Simulation summary

With r2SCAN, from the Fermi surface, we obtain for TiW₈ (I4/mmm) a mean plasma frequency of 5.76 eV. With HSE06+D3, we obtain for GeSb4S7 (P-3m1) a formation energy of -0.2 eV per atom. Calculations on Ti₃ON (Imm2) with DFT (LDA) yield a density of 5.38 g/cm³, an energy above competing phases of 32 meV/atom and a states at Fermi level of 0.67 per eV per atom. Calculations on Fe₃Ni₁₂Ge (P4/mmm) with DFT-r2SCAN yield an energy of the cheapest swap of two unlike atoms of 0.16 eV. Calculations on Ta₅Sb₄ (I4/m) with r2SCAN+rVV10 yield a bulk modulus of 118 GPa. With DFT-r2SCAN, we obtain for the (104) surface of Mg4AuHg3 (P4/mmm) a surface energy of 0.7 J/m². With r2SCAN+rVV10, we obtain for Sb(TeO3)Cl (Pnma) a shear modulus of 14 GPa and a Young's modulus of 37 GPa. Calculations on Sr₂Mn₂O₅ (Pbam) with r2SCAN+rVV10 yield a density of 5.47 g/cm³, an energy above competing phases of -26 meV/atom and a cohesive energy of 5.49 eV/atom.